DFT results

- Ir2Co4AlGa5 (I4/mmm): HSE03 DOS within ~0.4 eV of E$_F$ 0.320 states/eV per atom, spin polarisation near the Fermi level -32.44 %, maximum local spin moment 1.306 μ_B
- orthorhombic NbHfTaC$_3$ (Imm2), using the VHfTaC$_3$ cell parameters: DFT (r2SCAN) average nearest-neighbour interatomic distance 2.203 Å, ⟨d$_{NN}$⟩ (Nb site, 6-fold coordination) 2.217 Å
- trigonal BaSr$_2$Bi$_2$ (P$\bar{3}$m1), using the BaSr$_2$Sb$_2$ cell parameters: DFT-PBEsol lowest optical phonon frequency at Γ (imaginary shown as negative) 58.46 cm^-1
- AgAl7 (P4/mmm): DFT (LDA) (remark: doubtful) DOS within ~0.2 eV of E$_F$ 0.373 states/eV per atom
- rhombohedral Ba$_2$SrCaBi$_2$Br$_2$ (R3m): DFT (r2SCAN) ε(0) 10.8
- orthorhombic WTaGeSi$_3$ (Amm2): WC DOS within ~0.2 eV of E$_F$ 0.247 states/eV per atom
- tetragonal AuCd (P4/mmm): hybrid DFT (HSE06) (remark: doubtful: it relaxed to a cell whose proportions differ from the given one's by over 8%) calculated VBM–CBM gap 0.00 eV
- tetragonal Be$_2$AuGaSe$_4$ (I$\bar{4}$2m): PBEsol+D3(BJ) (remark: without LO-TO splitting) maximum zone-center phonon frequency (no LO-TO splitting) 500 cm^-1
- monoclinic MgCdHg$_2$Te$_4$ (Pm): hybrid DFT (HSE06) lowest optical phonon frequency at Γ (imaginary shown as negative) 21.28 cm^-1
- monoclinic Cu$_2$Au$_2$Ag (C2/c), (001) plane strained biaxially by +1.5%: PET-OMat-S (machine-learned potential) (remark: without LO-TO splitting) maximum zone-center phonon frequency (no LO-TO splitting) 197 cm^-1
- tetragonal Mg$_2$ZrLi (P4/mmm), using the Mg$_2$ZrCu cell parameters: mBEEF DOS within ~0.2 eV of E$_F$ 0.788 states/eV per atom, average electron speed at the Fermi level 4.359 10⁵ m/s
- tetragonal TaCuGe (P4/nmm): DFT (r2SCAN) mass density 12.04 g/cc, average nearest-neighbour interatomic distance 2.501 Å, unit cell dimension a 3.592 Å, length of lattice vector c 6.777 Å, ⟨d$_{NN}$⟩ (Ta site, 9-fold coordination) 2.852 Å